First-principles data

With r2SCAN, we obtain for Ca4Ta6O19 (I23) an incompressibility of 103 GPa. Calculations on La3Cu2Ag2 (C2/m) with r2SCAN yield an elastic tensor component C$_{11}$ of 75.2 GPa, an elastic tensor component C$_{12}$ of 54.2 GPa, an elastic tensor component C$_{13}$ of 44.3 GPa, an elastic tensor component C$_{22}$ of 67.6 GPa, an elastic tensor component C$_{23}$ of 49.8 GPa and an elastic tensor component C$_{33}$ of 76.5 GPa.